First-principles data

r²SCAN run on beta-zinc pyrovanadate (C2/m, No. 12), shear strain of +1.8% between the [010] and [100] directions (remark: doubtful: the cells may differ in a second way, such as a distortion that only some of them made, so their differences needn't come from the stated change) finished: CBM effective mass = 1.43 m₀
GW (G₀W₀@HSE06) run on trigonal Cd2Zn4S5Te (P3, No. 143), (0001)-plane biaxial strain: -3% finished: calculated min. direct gap = 3.022 eV
OFR2 run on SrNi2Ga2 (Fddd) (remark: doubtful: it includes the strain energy of another functional's geometry) finished: formation energy per atom = -0.42 eV per atom
r²SCAN run on trigonal Cr2PdS6 (P-31m, No. 162), pressure: 2 GPa finished: N(E) within ~0.2 eV of EF = 0.415 states/eV per atom, spin polarisation near the Fermi level = 62.50 %, maximum local spin moment = 2.415 Bohr magnetons